{"compound": "wet-etch cleavage of the Si–O linkage of the Si cluster SiH(SiH3)2–OH by water in aqueous medium", "system": "associative route in pure H₂O, 3 explicit waters in addition to the reactants", "method": "LC-ωPBE-D3(BJ)/SMD//B3LYP-D4", "remark": "this method missed its lab check; in ωB97M-V/SMD it lies below a neighboring minimum, so is no barrier from that side", "Gibbs energy of the first transition state relative to the separated reactants (Si-O forms and 2 H transfers, 25 °C) [kJ/mol]": 90.0, "Gibbs energy of the second transition state relative to the separated reactants (H transfer, 25 °C) [kJ/mol]": 91.3}
{"compound": "InGaZnO4 (amorphous, surface OH: 6.9 nm⁻²)", "system": "loss peak (mostly the O-H stretch of hydrogen-bonded OH bonded to Ga and In; the higher in wavenumber of 2 such) in the infrared difference spectrum (after less before, reacting groups only, field normal to the surface, 20 cm-1 line width) of the step O-H* + O-SiH2(NEt2)* → (O)2SiH2* + HNEt2 (earlier: SiH2(NEt2)2 binds at O-H and loses NEt2 as HNEt2), supercell cross-section 1.2 nm²", "method": "r²SCAN+rVV10", "remark": "such values missed their lab check in r2SCAN+rVV10; one small patch, and a learned potential made the glass; the product may have lower forms", "harmonic wavenumber [cm-1]": 3412}
{"compound": "single Hf adatom on clean α-Al2O3(0001)", "method": "r²SCAN+rVV10", "remark": "this method missed its lab check on metal adatoms; the adatom is metastable, as it's lower once it enters or rearranges the surface", "adsorption energy from the free atom (negative if bound) [eV]": -4.522}
{"compound": "SiH3SiH2 adsorbate on Si-terminated TaSi2(10-12) bearing 7.9 Br atoms nm⁻²", "system": "cell cross-section 1.53 nm^2", "method": "RPBE//rev-vdW-DF2", "remark": "the same calculation in rev-vdW-DF2 missed its lab check on clean surfaces; the surface itself rearranges; an adsorbed state may be short-lived; the layer has a lower arrangement that the search missed; may include a further rebuilding of the surface", "formation energy (against SiH4(g) and H2(g)) [eV]": 1.71}